1. bare cubic TaN(100), distorted versus amorphous SiO2 with 4.1 OH per nm², initial uptake of tetrakis(ethylmethylamido)hafnium with no inhibitor, 10 Pa precursor partial pressure: transition-state theory on r²SCAN+rVV10 (no better than guessing on published processes) (remark: this method missed its lab check on sticking probabilities; first steps on ideal surfaces, not a film's selectivity; one patch of a glass that a learned potential made; the slab has a lower form; this approach missed its lab check on selectivity; uptake on SiO2 may be too high; uptake on TaN(100) may be too high) log10 of the uptake rate on TaN(100) over that on SiO2 (150 °C) 0.0, log10 of the uptake rate on TaN(100) over that on SiO2 (250 °C) 0.0, log10 of the uptake rate on TaN(100) over that on SiO2 (350 °C) 0.0